Calculated properties

C30H36Br2N2O4 (space group P-1) | LAK (remark: doubtful) | mh* (harmonic average over directions) 3.169 m_0
BaSr2CaTe4 (space group P2/m) | HSE06 hybrid DFT (remark: doubtful) | electron effective mass m* 0.34 m_0
La2Co2Si (space group R-3m) | r2SCAN+rVV10 | density of electronic states g(E) within roughly 0.2 eV on either side of the Fermi level 1.026 states/eV per atom
NbW6Al (space group P4/mmm) | MACE-MPA-0 (machine-learned potential) | E_f 0.04 eV atom⁻¹
SrPbZn2O2S2 (space group P3m1) | rev-vdW-DF2 | E_f -1.53 eV atom⁻¹
SnPbSSe (space group Pmmn) | B1WC | volume 25.9 Å3/atom
CaGaGe (space group P6_3/mmc), using the CaGaPb cell parameters | r2SCAN meta-GGA | density of electronic states g(E) within roughly 0.4 eV on either side of the Fermi level 0.230 states/eV per atom
Ba2Al3FeO8 (space group P3) | HSE06 hybrid DFT | E_f -2.89 eV atom⁻¹
Zr2CoSb (space group P2_1/m) | optPBE-vdW | volume 20.1 Å3/atom
As2S2Se (space group R3m), (0001)-plane biaxial strain: -0.5% | HSE06+D3 | theoretical minimum vertical band gap 1.267 eV | strain energy 0.508 meV atom⁻¹ | half-trace of the in-plane stress tensor (compression negative) -0.760 GPa
Nb3Si5C8 (space group P3m1), under 3 GPa | DFT (PBEsol) | volume 11.6 Å3/atom
Al2Se3S2 (space group Cm), +2% [010] uniaxial strain, lateral dimensions fixed | optB88-vdW | electron effective mass m* 0.63 m_0
YCr2Ge2 (space group I4/mmm), using the YCr2Si2 cell parameters | DFT (PBEsol) | density of electronic states g(E) within roughly 0.2 eV on either side of the Fermi level 0.474 states/eV per atom | largest on-site spin moment 1.836 μ_B
HfCo2NiGe2 (space group P-4m2), using the HfPd2NiGe2 cell parameters | MS1 | total magnetic moment per atom 0.42 μB/atom
TaRh (space group P4/mmm) | TM | density of electronic states g(E) within roughly 0.2 eV on either side of the Fermi level 0.745 states/eV per atom | ⟨vF⟩ 6.286 10⁵ m/s
Sc3O4At (space group P4/mmm) | r2SCAN meta-GGA | E_f -3.27 eV atom⁻¹